First-principles data

Al2 S2 Se2 Zn1 in C2
functional: G₀W₀@r²SCAN (with r²SCAN's spin-orbit coupling added)
calculated spin-orbit-corrected G0W0 minimum direct gap: 4.27 eV
smallest vertical gap minus band gap by single-shot GW including spin-orbit effects: 0.05 eV

C2Te2F6 in P21/c
functional: G₀W₀@r²SCAN (with r²SCAN's spin-orbit coupling added)
calculated spin-orbit-corrected G0W0 minimum direct gap: 5.03 eV
smallest vertical gap minus band gap by single-shot GW including spin-orbit effects: 0.02 eV

Ca5 O6 Sr1 in C2/m
functional: G₀W₀@r²SCAN (with r²SCAN's spin-orbit coupling added)
calculated spin-orbit-corrected G0W0 minimum direct gap: 6.60 eV
smallest vertical gap minus band gap by single-shot GW including spin-orbit effects: 0.32 eV

Lu2 S1 Se2 in Immm
functional: G₀W₀@r²SCAN (with r²SCAN's spin-orbit coupling added)
calculated spin-orbit-corrected G0W0 minimum direct gap: 2.70 eV
smallest vertical gap minus band gap by single-shot GW including spin-orbit effects: 0.54 eV